DFT results

Compound	Symmetry	Case	experiment	Functional	Result
lutetium cobalt silicide (LuCo3Si2)	P6/mmm	-	-	PBE	ρ_calc 8.47 g/cm³; cohesive energy Ec 5.43 eV per atom; electronic density of states at the Fermi level N(EF) 0.42 per eV per atom
rubidium strontium platinum selenide (Rb2SrPtSe5)	P21/m	treated as non-magnetic	-	r2SCAN+rVV10	ρ_calc 5.48 g/cm³; cohesive energy Ec 3.69 eV per atom
zinc-blende boron nitride	-	-	density = 3.45 g/cm³ (zincblende, experimental, not X-ray), cohesive energy = 6.8 eV per atom (zincblende)	PBE	ρ_calc 3.46 g/cm³; cohesive energy Ec 6.94 eV per atom
Cs3KSn4	Cmcm	-	-	r²SCAN	ρ_calc 3.68 g/cm³; cohesive energy Ec 2.34 eV per atom
12R-Cs2NaFeF6	-	-	-	PBE	ρ_calc 4.17 g/cm³; energy relative to the most stable decomposition products -20 meV per atom; cohesive energy Ec 4.05 eV per atom
Zr3N2Se2Br2	P-3m1	-	-	r2SCAN+rVV10	ρ_calc 5.40 g/cm³; energy relative to the most stable decomposition products 13 meV per atom; cohesive energy Ec 5.80 eV per atom
Li4CoFe3O8	P1	-	-	r2SCAN+U	ρ_calc 3.61 g/cm³; energy relative to the most stable decomposition products 48 meV per atom
orthorhombic Ca3Mn2O7	Cmc21	-	-	r2SCAN+U	ρ_calc 4.28 g/cm³; energy relative to the most stable decomposition products 5 meV per atom
Ca4CoO5	I4/m	-	-	r2SCAN+U+rVV10	ρ_calc 3.89 g/cm³; energy relative to the most stable decomposition products 43 meV per atom
Li4BiSe2I3	P3m1	-	-	r2SCAN+D4	ρ_calc 4.40 g/cm³; energy relative to the most stable decomposition products 22 meV per atom
barium antimonide (Ba2Sb)	I4/mmm	-	density = 5.23 g/cm³ (La2Sb type, X-ray diffraction)	r²SCAN	ρ_calc 5.03 g/cm³; energy relative to the most stable decomposition products 28 meV per atom; electronic density of states at the Fermi level N(EF) 0.54 per eV per atom
sodium tetrathiovanadate	P-421c	-	-	r2SCAN+rVV10	ρ_calc 2.41 g/cm³; energy relative to the most stable decomposition products 19 meV per atom; cohesive energy Ec 3.80 eV per atom
spinel mercury chromium selenide	-	-	-	r2SCAN+rVV10	ρ_calc 6.59 g/cm³; energy relative to the most stable decomposition products -27 meV per atom; cohesive energy Ec 3.42 eV per atom; electronic density of states at the Fermi level N(EF) 0.00 per eV per atom
yttrium silver sulfide (YAgS2)	P212121	-	-	r²SCAN	ρ_calc 4.87 g/cm³; energy relative to the most stable decomposition products 6 meV per atom; cohesive energy Ec 4.79 eV per atom
Hf4SnB2Te	P-6m2	-	-	r²SCAN	ρ_calc 10.91 g/cm³; cohesive energy Ec 6.15 eV per atom; electronic density of states at the Fermi level N(EF) 0.36 per eV per atom
potassium chromium titanium nitride (K2CrTiN4)	I-4	-	-	PBE	ρ_calc 2.92 g/cm³; energy relative to the most stable decomposition products 14 meV per atom; cohesive energy Ec 4.71 eV per atom
KSb2Se4	P-1	-	-	r2SCAN+rVV10	ρ_calc 4.87 g/cm³; energy relative to the most stable decomposition products -3 meV per atom; cohesive energy Ec 3.05 eV per atom
AgHg4O4F	C2/c	-	-	r²SCAN	ρ_calc 10.12 g/cm³; energy relative to the most stable decomposition products 11 meV per atom; cohesive energy Ec 2.24 eV per atom
Ni2Os(CN)6	P-31m	-	-	r²SCAN	ρ_calc 3.96 g/cm³; energy relative to the most stable decomposition products 224 meV per atom; cohesive energy Ec 5.90 eV per atom
B2 ScCu	Pm-3m	-	-	r2SCAN+rVV10	ρ_calc 5.37 g/cm³; energy relative to the most stable decomposition products -44 meV per atom; cohesive energy Ec 4.44 eV per atom; electronic density of states at the Fermi level N(EF) 0.61 per eV per atom
sulvanite-type Cu3TaSe4	P-43m	-	-	r2SCAN+rVV10	ρ_calc 6.45 g/cm³; energy relative to the most stable decomposition products -68 meV per atom; cohesive energy Ec 4.51 eV per atom
KCuS	Pnma	-	-	r2SCAN+rVV10	ρ_calc 2.79 g/cm³; energy relative to the most stable decomposition products 24 meV per atom; cohesive energy Ec 3.54 eV per atom
sodium aluminum tin antimonide (Na3Al2Sn2Sb)	Cmcm	-	-	r2SCAN+rVV10	ρ_calc 3.87 g/cm³; cohesive energy Ec 2.86 eV per atom; electronic density of states at the Fermi level N(EF) 0.063 per eV per atom
Mn-V-Ga compound Mn2VGa	Fm-3m	-	-	PBE	ρ_calc 7.79 g/cm³; energy relative to the most stable decomposition products -11 meV per atom; cohesive energy Ec 4.16 eV per atom; electronic density of states at the Fermi level N(EF) 0.82 per eV per atom
LuHS2	Cmc21	-	-	rev-vdW-DF2	ρ_calc 4.62 g/cm³; energy relative to the most stable decomposition products 26 meV per atom
CaMn2F6	I4/mmm	-	-	r2SCAN+U	ρ_calc 4.01 g/cm³; energy relative to the most stable decomposition products 29 meV per atom
strontium manganese nitride (Sr3MnN3)	P63/m	-	-	r²SCAN	ρ_calc 4.49 g/cm³; energy relative to the most stable decomposition products -27 meV per atom; cohesive energy Ec 4.17 eV per atom; electronic density of states at the Fermi level N(EF) 0.45 per eV per atom
hafnium cobalt boride (HfCo3B2)	P6/mmm	treated as non-magnetic	-	PBE	ρ_calc 10.17 g/cm³; cohesive energy Ec 6.24 eV per atom; electronic density of states at the Fermi level N(EF) 0.43 per eV per atom
potassium magnesium aluminum phosphide (KMgAlP2)	Cccm	-	-	LAK	ρ_calc 2.12 g/cm³; energy relative to the most stable decomposition products -13 meV per atom
Co3Fe3O6(BO3)2	P21/m	-	-	r²SCAN	ρ_calc 4.58 g/cm³; energy relative to the most stable decomposition products 66 meV per atom; cohesive energy Ec 5.43 eV per atom
ErIrGe	Pnma	-	-	PBE	ρ_calc 12.90 g/cm³; electronic density of states at the Fermi level N(EF) 0.34 per eV per atom
vanadium tungsten chromium boride (VW2CrB6)	Amm2	treated as non-magnetic	-	r²SCAN	ρ_calc 10.15 g/cm³; cohesive energy Ec 6.55 eV per atom; electronic density of states at the Fermi level N(EF) 0.494 per eV per atom